| compound | space group | case | functional | substitution energy [eV] |
|---|---|---|---|---|
| cubic Ti-Sn compound Ti3Sn | Pm-3m, No. 221 | Cu replacing Ti, 1 out of 24 | HSE06 | 0.4 |